r²SCAN gives Mg2V2O7 [P-1, No. 2] a shear modulus of 44.1 GPa, a Young's modulus of 113 GPa, a Poisson ratio of 0.28, a density of 3.29 g/cm³, a hydrostatic bulk modulus of 84.7 GPa and a universal anisotropy index of 0.61. In experiments on Mg2V2O7 (P-1), the density is 3.26 g/cm³ (triclinic, calculated from unit cell, X-ray).

r²SCAN predicts that SrTaO2N [Cc, No. 9] has a shear modulus of 81.2 GPa, a Young's modulus of 208 GPa, a Poisson ratio of 0.28, a density of 7.94 g/cm³, a hydrostatic bulk modulus of 153 GPa and a universal anisotropy index of 1.9.

r²SCAN gives ScMn2B2 [I4/mmm, No. 139] a shear modulus of 121 GPa, a Young's modulus of 283 GPa, a Poisson ratio of 0.17, a density of 5.33 g/cm³, a hydrostatic bulk modulus of 143 GPa and a universal anisotropy index of 0.71.

r²SCAN gives V5W5Cr2 [C2/m, No. 12] a shear modulus of 92.1 GPa, a Young's modulus of 247 GPa, a Poisson ratio of 0.34, a density of 12.6 g/cm³, a hydrostatic bulk modulus of 256 GPa and a universal anisotropy index of 0.37.

r²SCAN gives FePdOTe [P4/nmm] a shear modulus of 25.6 GPa, a Young's modulus of 69.8 GPa, a Poisson ratio of 0.36, a density of 7.52 g/cm³, a hydrostatic bulk modulus of 79.7 GPa and a universal anisotropy index of 11.

r2SCAN+U predicts that ZnVP2O7 [P2_1/c, No. 14] has a shear modulus of 59.9 GPa, a Young's modulus of 156 GPa, a Poisson ratio of 0.30, a density of 3.90 g/cm³, a hydrostatic bulk modulus of 129 GPa and a universal anisotropy index of 0.73.

r²SCAN predicts that SnNb3(PO4)6 [R3, No. 146] has a shear modulus of 35.9 GPa, a Young's modulus of 91.1 GPa, a Poisson ratio of 0.27, a density of 3.31 g/cm³, a hydrostatic bulk modulus of 62.2 GPa and a universal anisotropy index of 1.4.

r²SCAN gives Mg2RhAu [P4/mmm, No. 123] a shear modulus of 54.2 GPa, a Young's modulus of 140 GPa, a Poisson ratio of 0.29, a density of 9.09 g/cm³, a hydrostatic bulk modulus of 111 GPa and a universal anisotropy index of 0.90.

r²SCAN gives YZrZn4 [Pmmm, No. 47] a shear modulus of 57.2 GPa, a Young's modulus of 142 GPa, a Poisson ratio of 0.24, a density of 6.67 g/cm³, a hydrostatic bulk modulus of 90.1 GPa and a universal anisotropy index of 0.43.

r2SCAN+rVV10 gives In2SnBi [Pmmn, No. 59] a shear modulus of 24.3 GPa, a Young's modulus of 63.0 GPa, a Poisson ratio of 0.30, a density of 8.29 g/cm³, a hydrostatic bulk modulus of 51.4 GPa and a universal anisotropy index of 1.1.

r²SCAN gives TiMo8 [C2/m, No. 12] a shear modulus of 111 GPa, a Young's modulus of 290 GPa, a Poisson ratio of 0.31, a density of 9.63 g/cm³, a hydrostatic bulk modulus of 254 GPa and a universal anisotropy index of 0.31.

r²SCAN gives YCu6O8 [Fm-3m] a shear modulus of 45.3 GPa, a Young's modulus of 123 GPa, a Poisson ratio of 0.36, a density of 5.06 g/cm³, a hydrostatic bulk modulus of 144 GPa and a universal anisotropy index of 0.07.

r²SCAN gives V2CuSn [P4/mmm, No. 123] a shear modulus of 42.4 GPa, a Young's modulus of 114 GPa, a Poisson ratio of 0.34, a density of 7.72 g/cm³, a hydrostatic bulk modulus of 119 GPa and a universal anisotropy index of 36.

r²SCAN predicts that Y3Mg3Rh2Pt [P-62m, No. 189] has a shear modulus of 30.4 GPa, a Young's modulus of 81.6 GPa, a Poisson ratio of 0.34, a density of 6.58 g/cm³, a hydrostatic bulk modulus of 87.0 GPa and a universal anisotropy index of 0.52.

r²SCAN gives La2PdPtZn4 [Amm2, No. 38] a shear modulus of 21.1 GPa, a Young's modulus of 58.0 GPa, a Poisson ratio of 0.38, a density of 8.76 g/cm³, a hydrostatic bulk modulus of 72.2 GPa and a universal anisotropy index of 4.8.

r²SCAN predicts that CaLaCuGa [F-43m, No. 216] has a shear modulus of 24.5 GPa, a Young's modulus of 63.3 GPa, a Poisson ratio of 0.29, a density of 5.28 g/cm³, a hydrostatic bulk modulus of 50.7 GPa and a universal anisotropy index of 0.68.

r²SCAN gives Ba2Sr3Al5Sn [P-6m2, No. 187] a shear modulus of 23.8 GPa, a Young's modulus of 58.6 GPa, a Poisson ratio of 0.23, a density of 3.95 g/cm³, a hydrostatic bulk modulus of 36.2 GPa and a universal anisotropy index of 0.02.

r2SCAN+U gives A-site-ordered perovskite GdCu3Mn4O12 a shear modulus of 108 GPa, a Young's modulus of 277 GPa, a Poisson ratio of 0.29, a density of 6.56 g/cm³, a hydrostatic bulk modulus of 218 GPa and a universal anisotropy index of 0.01.

r²SCAN gives Pd5Sb [C2/m, No. 12] a shear modulus of 41.8 GPa, a Young's modulus of 116 GPa, a Poisson ratio of 0.39, a density of 11.5 g/cm³, a hydrostatic bulk modulus of 172 GPa and a universal anisotropy index of 1.7.

r2SCAN+rVV10 predicts that LaPdTe [P-6m2, No. 187] has a shear modulus of 38.6 GPa, a Young's modulus of 101 GPa, a Poisson ratio of 0.31, a density of 8.20 g/cm³, a hydrostatic bulk modulus of 82.7 GPa and a universal anisotropy index of 0.32.

r2SCAN+U gives La2CoPdO6 [R-3, No. 148] a shear modulus of 63.2 GPa, a Young's modulus of 168 GPa, a Poisson ratio of 0.33, a density of 7.25 g/cm³, a hydrostatic bulk modulus of 167 GPa and a universal anisotropy index of 0.21.

r²SCAN gives PrCr4Al8 [I4/mmm] a shear modulus of 83.3 GPa, a Young's modulus of 193 GPa, a Poisson ratio of 0.16, a density of 4.33 g/cm³, a hydrostatic bulk modulus of 94.6 GPa and a universal anisotropy index of 0.08.

r²SCAN predicts that Ag2InAlO4 [P-3m1, No. 164] has a shear modulus of 38.9 GPa, a Young's modulus of 107 GPa, a Poisson ratio of 0.38, a density of 6.82 g/cm³, a hydrostatic bulk modulus of 139 GPa and a universal anisotropy index of 7.1.

r2SCAN+U gives NiCoF4 [Cmmm, No. 65] a shear modulus of 35.6 GPa, a Young's modulus of 97.1 GPa, a Poisson ratio of 0.37, a density of 4.69 g/cm³, a hydrostatic bulk modulus of 119 GPa and a universal anisotropy index of 5.1.